When the (11-20) surface of Al2C (P-3m1) (4.6 Å film) is calculated with r2SCAN, the work function is 4.92 eV.

We ran HSE06 on tetragonal ZrTa$_5$Nb$_4$(110) surface (P4/mmm, no. 123) (film thickness 9.3 Å) and found that its work function is 4.70 eV.

When the (101) surface of Fe4Rh5Cu (P4/mmm) (8.8 Å film) is calculated with r2SCAN, the work function is 4.05 eV.

We ran r2SCAN on the (100) surface of Sb4SeTe5 (Imm2) (8.7 Å film) and found that its work function is 4.23 eV.

We ran HISS on trigonal Hf$_3$ZrC$_2$Sn$_2$(11$\bar{2}$0) surface (P3m1, no. 156) (film thickness 8.3 Å) and found that its work function is 3.69 eV.

We ran r2SCAN on monoclinic Ta$_4$W$_3$Mo$_4$(110) surface (C2/m, no. 12) (film thickness 13.3 Å) and found that its work function is 4.53 eV.

When tetragonal NiZrGeAs(100) surface (P4/nmm, no. 129) (film thickness 3.7 Å) is calculated with PBEsol, the work function is 4.13 eV.

When monoclinic Pd$_5$AuAl$_6$(001) surface (P2/m, no. 10) (film thickness 6.5 Å) is calculated with PBEsol, the work function is 4.73 eV.

We ran HISS on monoclinic Ti$_2$W$_2$C$_3$(001) surface (C2/m, no. 12) (film thickness 10.3 Å) and found that its work function is 3.96 eV.

We ran r2SCAN+SOC on the (010) surface of Hf3Rh2CuGaAl2 (Amm2) (6.2 Å film) and found that its work function is 4.23 eV.

When tetragonal Mg$_2$TiAu$_3$(101) surface (P4/mmm, no. 123) (film thickness 6.0 Å) is calculated with TM, the work function is 3.87 eV.

We ran r2SCAN+D3(BJ)-ATM on rhombohedral Ag$_2$Cu$_2$In(10$\bar{1}$1) surface (R$\bar{3}$m, no. 166) (film thickness 5.0 Å) (remark: doubtful) and found that its work function is 4.16 eV.

We ran PBEsol on trigonal Mg$_2$Ag$_3$In(10$\bar{1}$0) surface (P$\bar{3}$m1, no. 164) (film thickness 16.2 Å) and found that its work function is 3.75 eV.

When rhombohedral BaCa$_2$Mg$_2$Sn$_2$(10$\bar{1}$1) surface (R$\bar{3}$m, no. 166) (film thickness 4.3 Å) is calculated with PBEsol, the work function is 3.24 eV.

When a thin (100)-oriented layer of FePt$_2$Ni$_8$ (thickness ≈ 12 Å, indices referred to the ordered cell, Mn substituted for the outermost Pt) is calculated with HSE06, the work function is 3.65 eV.

We ran PBEsol on the (001) surface of HoAu2 (I4/mmm) (9.0 Å film) and found that its work function is 4.64 eV.

When orthorhombic FeIr$_2$Rh(110) surface (Pmm2, no. 25) (film thickness 6.5 Å) is calculated with optB88-vdW (remark: not the ground state), the work function is 5.12 eV.

We ran rev-vdW-DF2 on an atomically thin sheet of stage-2 lithiated graphite (LiC$_{12}$) (2L) (remark: doubtful) and found that its work function is 3.54 eV.

When tetragonal YRu$_4$P$_2$(001) surface (P4$_2$/mnm, no. 136) (film thickness 5.6 Å) is calculated with r2SCAN, the work function is 4.34 eV.

When cubic RbNa$_2$Bi(110) surface (Fm$\bar{3}$m, no. 225) (film thickness 14.1 Å) is calculated with PBEsol, the work function is 3.02 eV.

We ran HSE06 on tetragonal YScSb(100) surface (P4/nmm, no. 129) (film thickness 10.7 Å) and found that its work function is 3.56 eV.

When cubic hafnium dodecaboride(001) surface (Fm$\bar{3}$m, no. 225) (film thickness 11.0 Å) is calculated with r2SCAN, the work function is 5.31 eV.

When a (10-10) film of MgSc3In2 (about 9 Å thick ({211} on the underlying cubic axes)) is calculated with r2SCAN, the work function is 3.62 eV.

When tetragonal TiAgAl$_2$(110) surface (P4mm, no. 99) (film thickness 10.5 Å) is calculated with PBEsol, the work function is 4.15 eV.

When rhombohedral RbPdF$_6$(11$\bar{2}$0) surface (R$\bar{3}$m, no. 166) (film thickness 3.9 Å) is calculated with r2SCAN, the work function is 9.00 eV.

We ran PBEsol on the (100) surface of BaCaZn (P4/nmm) (9.6 Å film) and found that its work function is 2.81 eV.

We ran HSE06 on tetragonal HfNb$_2$N(101) surface (P4/nmm, no. 129) (film thickness 9.3 Å) and found that its work function is 3.83 eV.

When trigonal CoAg$_3$Cu$_2$(11$\bar{2}$0) surface (P3m1, no. 156) (film thickness 6.8 Å) is calculated with PBEsol, the work function is 4.40 eV.

When the (10-11) surface of hcp Al (P63/mmc) (19.6 Å film) is calculated with BLYP, the work function is 3.42 eV. When Al (phase not stated) is measured, the work function is 4.28 eV (electrode, literature value used for barrier calculation).

We ran HSEsol on tetragonal Rh$_3$Si(101) surface (I4/mcm, no. 140) (film thickness 8.6 Å) and found that its work function is 4.96 eV.

When rhombohedral Fe$_2$PtNi(11$\bar{2}$0) surface (R$\bar{3}$m, no. 166) (film thickness 5.2 Å) is calculated with r2SCAN, the work function is 4.51 eV.

When monoclinic Ca$_3$Pd$_2$Au$_7$(100) surface (C2/m, no. 12) (film thickness 9.0 Å) is calculated with HSE06, the work function is 3.84 eV.